We ran hybrid DFT (HSE06) on Pr4S5F2 (space group C2/m) (remark: 4f levels left out) and found that its computed smallest valence-to-conduction band separation at the same k-point is 1.92 eV.